First-principles data

rhombohedral AlLaO3, cerium-for-aluminum substitution / HSE06 (remark: a further charge may be stable; not checked against measurements) / upper limit of the stable charge-state range 1 e / lower end of the stable charge-state range 0.00 e
surface-hydroxylated anatase TiO2(001) (4.7 OH_t/nm²), O atom (in C4H8O; bonded to C, and to Ti of the surface; accepting an H bond from O) of reacted butanal (turned into C4H9O2 (with OH from the slab, on Ti)), surface concentration Γ = 0.78 nm⁻² / HSE06 ΔSCF on r2SCAN+rVV10 geometries (remark: not checked against measurements; the real surface's full reconstruction is left out; other products may be lower) / core-level O 1s binding-energy shift (relative to O bonded to C in gaseous butanal) -1.35 eV